GGA-PBE predicts that W3GeSi5 (space group Fmm2) has a unit-cell parameter a of 4.598 angstrom, a cell length b of 13.79 angstrom, a c-axis length of 7.941 angstrom, a crystal density of 10.08 g/cm^3, a mean distance to the closest neighbouring atom of 2.613 angstrom and a shortest interatomic distance of 2.597 angstrom.

GGA-PBEsol predicts that Nb5W3C8 (space group I4/mmm) has a crystal density of 10.79 g/cm^3, a mean distance to the closest neighbouring atom of 2.195 angstrom, a unit-cell parameter a of 6.232 angstrom, a c-axis length of 8.813 angstrom, an average distance d_avg from Nb to the 6 nearest atoms of 2.208 angstrom and an average distance d_avg from W to the 6 nearest atoms of 2.196 angstrom.